Simulation summary

crystal; symmetry; system; functional; remark; result
amorphous CaMgSi2O6; -; reaction Si-O + HF → Si-F + H-O of one molecule with one Si-O bond, at one 1.67 Å bond picked as typical, with the attacked Si bonded to 4 O, and the leaving O to 2 Si and 1 Ca at angles of 88° and 111° to the bond; r²SCAN+rVV10; "barely checked against measurements; a learned potential made the glass; other bonds change too; probably about 0.2 eV too low, to judge by coupled cluster on molecules; the search is unsure in glasses with a metal"; E(TS) − E(free molecule) − E(empty glass) 0.45 eV
Ru; P63/mmc; Cu-S pair (Cu on Ru's site and S on Ru's site), 96-site supercell, r = 4.81 Å, lattice-site spacing 4.27 Å, no neighbours of the host in common; PBEsol on rescaled r²SCAN geometries; the same calculation in r2SCAN missed its lab check on indium's pairs in Cu and Ag; binding energy of the complex (positive if association is favoured) 0.001 eV
monoclinic HfO2 (-111) surface after fluorination (18.3 × 10¹⁴ F atoms/cm²); -; N atom (bonded to 2 N, and to Hf of the surface) of intact adsorbed benzotriazole, adsorbed at a surface density of 0.76 × 10¹⁴ per cm²; HSE06 ΔSCF on r²SCAN+rVV10 geometries; "its lab check passed, but had no case like this; the surface is metastable, as it has a lower form; a bond of the surface opens"; N 1s core ionization energy (relative to the vacuum level of the surface with no adsorbate, calibrated using one experimental peak) 408.15 eV
C; Fd-3m; Zr on C's site, net spin 1 μB at charge +1 and 0 μB at charge 0; HSE06; such values missed their lab check; emission bandwidth at 0 K for electron capture by a center of charge +1 0.27 eV